Simulation summary

| formula | symmetry | case | method | conduction-band effective mass [m0] |
|---|---|---|---|---|
| YSc2Ga2N5 | Imm2 | - | r²SCAN+rVV10+SOC | 0.36 |
| MgZnSi₂N₄ | P2₁, No. 4 | uniaxially strained by -0.8% along [100] | DFT (PBEsol) | 0.36 |
| MgZn₃O₄ | P3m1, No. 156 | uniaxially strained by -2% along [0001] | DFT (PBEsol) | 0.20 |
| SnGe₃Se₄ | Pm, No. 6 | - | rev-vdW-DF2 | 0.22 |